crystal	symmetry	functional	remark	formation energy per atom [eV per atom]
AgHg$_2$AlTe$_4$	I$\bar{4}$2m	r2SCAN+rVV10	-	-0.28
Ca$_3$Sc$_2$Os	P4/mmm	DFT (PBEsol)	-	-0.07
ordered Al$_{0.5}$In$_{0.5}$GaO$_3$	Cm	HSE06+D3(BJ)	-	-2.11
ordered AlP$_{0.8}$Sb$_{0.2}$	Imm2	r2SCAN+D3(BJ)	doubtful: it includes the strain energy of another functional's geometry	-0.60